DFT results

PET-OMAD-S (machine-learned potential) run on B1 magnesium selenide, (001)-oriented surface, 8.2 Å slab finished: surface energy per unit area = 0.40 J m⁻²
MEAM (force field) run on Ag [R-3m], (0001) surface, 4.7 Å film finished: surface energy per unit area = 0.82 J m⁻²; vs experiment: Ag (Fm-3m): mean surface energy 1.1 J/m² (at the melting point)